First-principles data

r2SCAN molecular dynamics run on bare α-Al2O3(1-102), recoil ejection of O from the surface, kick along the outward normal to the O atom, which has 3 O-Al bonds to the surface and is outermost, 1.22 nm² cell at 0 K, one trajectory after a recoil of 11.69 eV finished: spin moment inside the atomic spheres of the oxygen at 58.03 fs = 1.32 μB, spin moment inside the atomic spheres of the oxygen at 73.91 fs = 1.33 μB